When the reaction O-H* + O-Al(acac)2* → (O)2Al(acac)* + Hacac (later ligand exchange; following O-H* + Al(acac)3 → O-Al(acac)2* + Hacac; the grafted Al is bonded to one O of the surface) on a-SiO₂ at a surface coverage of 4.1 OH/nm² (1.45 nm² cell) is calculated with r2SCAN+rVV10 (remark: one patch of a glass that a learned potential made), the zero-point correction to the reaction barrier is -0.07 eV.